The (2-1-10) surface of Ru (space group P63/mmc) (unreconstructed, terrace ending in a close pair of planes, vicinal to (10-10), lowest-energy edge termination in PBEsol, whose least coordinated atom is Ru with 7 neighbours) was studied in PBEsol (remark: not checked against measurements), where its work function equals 4.51 eV. In experiments on Ru (hexagonal close packed, P63/mmc), the work function is 4.71 eV.
Within DD-r2SCAN, a silver-on-zirconium substitution (AgZr) in baddeleyite (ZrO2) (ground-state configuration in each charge state) (remark: not checked against measurements) is found to have a transition level above valence band (-2/-3) of 3.23 eV, a pressure coefficient of the transition level's height above the valence band (-2/-3) of 38 meV/GPa and a pressure coefficient of the transition level's depth below the conduction band (-2/-3) of -37 meV/GPa.